First-principles data

compound  symmetry  case  method  density [g/cm³]  mean distance to the nearest neighbour [Å]  shortest distance from Pt to its first shell of neighbours [Å]  longest distance from Pt to its first shell of neighbours [Å]  strain normal to the (001) plane [%]
Nb6PtAu  Pm-3  -1.6% isotropic strain within the (001) plane  DFT (r2SCAN)  11.53  2.614  2.848  2.904  0.950